crystal; symmetry; system; functional; maximum host-atom displacement [Å]
fluoroperovskite cesium calcium fluoride; -; O_i⁰ defect, 35-atom cell; PBE; 0.924
SnSi7C8; F-43m; neutral H interstitial, 32-atom cell; LDA; 0.203
AlB2-type tantalum diboride; -; H_i⁰ defect, 24-atom cell; r²SCAN; 0.083
Al9PdCoEu; P-6m2; V_Al⁰ defect (2-fold site), 24-atom cell; PBEsol; 0.191